DFT results

With r2SCAN, we obtain for interstitial C in Y6Pd16In7 (Fm-3m) an effective volume of one added carbon atom of -7.1 Å3 and a change in total cell magnetisation on addition of one carbon atom of 0.00 μ_B.